Simulation summary

Within r2SCAN meta-GGA, V_O with added F near the a-La2O3/a-SiO2 interface (0.5 Å deep in a-La2O3, measured from interface 1) (remark: one site in one model; one charge is only metastable; includes a wider rearrangement of the stack; the same calculation in HSE06 missed its lab check) is found to have a (+1/0) charge transition level above the VBM of amorphous La2O3 of 3.78 eV.